DFT results

Within GFN1-xTB (tight binding), Ge$_{2}$C (P$\bar{3}$m1, No. 164) is found to have a cell volume per atom of 17.7 Å^3/atom.